First-principles data

bare Rh(111), surface Rh atom (bonded to 9 Rh, and to O and C of the adsorbate; level with the adsorbate-free surface's top heavy atom; one of 2 alike) beside intact adsorbed dicobalt hexacarbonyl tert-butylacetylene, coverage 1.01 per nm² | r2SCAN ΔSCF on r2SCAN+rVV10 geometries (remark: its lab check passed, but had no case like this; at best metastable, as a reacted form is lower) | Rh 3d5/2 core-electron binding energy (CEBE) from E_F on a scale anchored to one measured line: 307.00 eV | binding energy offset of the rhodium 3d5/2 photoemission peak from the substrate's own peak: -0.22 eV | initial-state component of the Rh 3d5/2 binding energy shift with respect to the substrate line: -0.28 eV | Rh 3d5/2 final-state shift vs. the substrate line: 0.06 eV